Simulation summary

amorphous In-Ga oxide (In:Ga = 2:1), In atom (bonded to 6 O; 3.90 Å from the defect) at interstitial H (charge -1; as a hydroxyl; nearest metals Ga at 2.4 Å, In at 2.4 Å, Ga at 2.4 Å, In at 2.7 Å and Ga at 2.7 Å)
functional: r²SCAN
remark: such values missed their lab check, which had only other elements; a learned potential made the glass; the structure isn't a minimum in HSE06; metals trap two of the electrons, and in HSE06 such forms are almost never as stable as charge +1
¹¹⁵In quadrupole coupling C_Q (eQV_zz/h): -290 MHz
quadrupolar asymmetry parameter η_Q: 0.36

β-Si3N4, substitutional As impurity at the Si site, ground-state configuration in each charge state
functional: DD-r2SCAN
remark: not checked against measurements
lowest principal elastic dipole moment at charge -1 and E_F = E_v (positive sign: defect expands the lattice): -0.1 eV
elastic dipole P_mid (intermediate eigenvalue, positive for outward expansion of the crystal), charge -1, E_F = VBM: 4.9 eV
elastic dipole tensor, max. principal value (q = -1, E_F at VBM, > 0 for expansion): 19.1 eV